Q: What does r2SCAN+rVV10 give for Mn_3 cluster adsorbed on Ag(111) (lowest-energy 3D or upright configuration)?
A: The r_min(Mn-Mn) within the cluster is 2.66 Å, the d_min to surface Ag is 2.68 Å, the Bader net charge on the supported cluster (positive = electron-deficient) is 0.99 e, the net Hirshfeld spin moment of the cluster is 4.8 μ_B and the adhesion energy relative to the free cluster frozen in its supported geometry (positive = bound) is 3.95 eV.